Simulation summary

At the GGA-PBEsol level, spinel Si₃N₄ ((111) in-plane biaxial strain of +1%) shows a frequency of the lowest Γ-point optical mode (negative values denote imaginary frequencies) of 303.0 cm^-1. At the r²SCAN level, AgHg₂BSe₄ in I4̄, #82 ((001) in-plane biaxial strain of -0.8%) shows a frequency of the lowest Γ-point optical mode (negative values denote imaginary frequencies) of 12.26 cm^-1. At the r²SCAN level, barium manganese arsenide (BaMnAs) in P4/nmm, #129 (fixed BaMnP cell) (remark: doubtful) shows a frequency of the lowest Γ-point optical mode (negative values denote imaginary frequencies) of 64.13 cm^-1. At the HSE level, Ta2PtPd in Amm2 shows a frequency of the lowest Γ-point optical mode (negative values denote imaginary frequencies) of 91.24 cm^-1. At the PET-OMat-S (machine-learned potential) level, indium bismuth telluride (In₂BiTe) in R3̄m, #166 shows a frequency of the lowest Γ-point optical mode (negative values denote imaginary frequencies) of 59.19 cm^-1. According to EAM (force field), Pt₂CuAl intermetallic in P4mm, #99 has a frequency of the lowest Γ-point optical mode (negative values denote imaginary frequencies) of 99.70 cm^-1. At the HSE level, NbPdGe in P63/mmc shows a frequency of the lowest Γ-point optical mode (negative values denote imaginary frequencies) of -78.35 cm^-1. At the EAM (force field) level, AuPd₄ intermetallic in I4/mmm, #139 shows a frequency of the lowest Γ-point optical mode (negative values denote imaginary frequencies) of 91.02 cm^-1. According to r²SCAN, titanium bismuth sulfide (TiBiS₂) in P6̄m2, #187 (+5.4% shear deformation between [112̄0] and [0001]) has a frequency of the lowest Γ-point optical mode (negative values denote imaginary frequencies) of 43.37 cm^-1. According to SevenNet-0 (machine-learned potential), Ga3AlAs2Sb2 in P3m1 has a frequency of the lowest Γ-point optical mode (negative values denote imaginary frequencies) of 35.06 cm^-1. According to GGA-PBEsol, GaAl₄AsSb₄ in R3m, #160 has a frequency of the lowest Γ-point optical mode (negative values denote imaginary frequencies) of 36.05 cm^-1. According to GGA-PBEsol, Li5BiF8 in C2/m (remark: doubtful: it relaxed to a cell whose proportions differ from the given one's by over 8%) has a frequency of the lowest Γ-point optical mode (negative values denote imaginary frequencies) of -60.47 cm^-1, a one-third of the trace of the high-frequency dielectric tensor of 2.368 and an orientationally averaged refractive index in the long-wavelength limit of 1.539. At the PET-OMat-S (machine-learned potential) level, PtAg₄Sn intermetallic in C2/m, #12 shows a frequency of the lowest Γ-point optical mode (negative values denote imaginary frequencies) of 56.80 cm^-1. According to r²SCAN, CuPt-ordered GaAlAs₂ (at 0.5 GPa) has a frequency of the lowest Γ-point optical mode (negative values denote imaginary frequencies) of 69.17 cm^-1, an average lattice thermal conductivity at 300 K of 43.78 W m⁻¹ K⁻¹, a lattice thermal conductivity perpendicular to the c axis at 300 K of 45.94 W m⁻¹ K⁻¹, a c-axis lattice thermal conductivity at 300 K of 39.45 W m⁻¹ K⁻¹ and a directionally averaged lattice thermal conductivity at 300 K without isotope scattering of 44.59 W m⁻¹ K⁻¹. In experiments on Al0.5Ga0.5As (alloy, F-43m) at ambient pressure, the thermal conductivity is 11 W/(m K) (alloy). At the PET-OMat-S+D3(BJ) (machine-learned potential) level, HfSn₂GeO₈ in Imm2, #44 shows a frequency of the lowest Γ-point optical mode (negative values denote imaginary frequencies) of 64.91 cm^-1, an average lattice thermal conductivity at 300 K of 14.98 W m⁻¹ K⁻¹ and a directionally averaged lattice thermal conductivity at 300 K without isotope scattering of 15.29 W m⁻¹ K⁻¹. According to LDA+U, titanium tantalum nitride (Ti₃TaN) in Pm3̄m, #221 has a frequency of the lowest Γ-point optical mode (negative values denote imaginary frequencies) of 190.5 cm^-1.